Computed values

PET-OMat-S (machine-learned potential) gives AuCuP (P4/nmm) a ΔE_f of 0.23 eV/atom. MACE-MPA-0 (machine-learned potential) gives tetragonal Li₂Ag₃ (I4/mmm, no. 139) a ΔE_f of -0.19 eV/atom. r2SCAN gives OsFe3B8 (Amm2) a ΔE_f of -0.13 eV/atom. PBEsol predicts that fluorite-type NiSi₂ has a ΔE_f of -0.42 eV/atom. In experiments on it, the formation enthalpy is -20.85 kcal/mol (298 K). optB88-vdW gives tetragonal KH₂N (P4₂/ncm, no. 138) a ΔE_f of -0.55 eV/atom. Experimentally, KH2N (P21/m) has a formation enthalpy of -28.3 kcal/mol (298 K). PET-OMat-S (machine-learned potential) gives orthorhombic RhCo (Cmmm, no. 65) a ΔE_f of 0.23 eV/atom. r2SCAN predicts that cubic Pt₃Ga₇ (Im-3m, no. 229) (remark: doubtful: it includes the strain energy of another functional's geometry) has a ΔE_f of -0.56 eV/atom. r2SCAN predicts that rhombohedral Mn₂Co₄TlGa (R-3m, no. 166) (remark: doubtful: it includes the strain energy of another functional's geometry) has a ΔE_f of 0.05 eV/atom. LDA predicts that tetragonal MgIn₃ (P4/mmm, no. 123) (relaxed from P4/mmm) has a ΔE_f of -0.05 eV/atom. PET-OMat-S (machine-learned potential) gives monoclinic Sn₃Cd₃SeS₂Te₃ (Cm, no. 8) (remark: doubtful: it includes the strain energy of another functional's geometry) a ΔE_f of -0.35 eV/atom. PBEsol gives Ge2Bi2Se5 (Cm) a ΔE_f of -0.26 eV/atom. optB88-vdW gives MnZnO2 (Pmc21) a ΔE_f of -1.63 eV/atom. PBEsol predicts that Si3P4 (I-43d) (remark: doubtful: it includes the strain energy of another functional's geometry) has a ΔE_f of 0.03 eV/atom. PBEsol predicts that hexagonal TaNb₂C₃ (P-6m2, no. 187) has a ΔE_f of -0.45 eV/atom. SevenNet-l3i5 (machine-learned potential) predicts that orthorhombic NbRe₃ (Cmmm, no. 65) has a ΔE_f of -0.05 eV/atom. PBE gives ferroelectric LiNbO3 (R3c) (started as Cc) a ΔE_f of -2.57 eV/atom. In experiments on LiNbO3 (R3c), the formation enthalpy is -1338 kJ/mol.